| compound | symmetry | system | method | remark | result |
|---|---|---|---|---|---|
| orthorhombic K2Au2I3Br3 | Fmm2, no. 42 | in the unit cell of K2Au2I3Cl3 | WC | - | calculated electronic band gap 0.3 eV |
| ScIn2Al3N6 | P31m | - | LDA | doubtful | direction-averaged hole mass m_h (harmonic mean) 2.717 m₀ |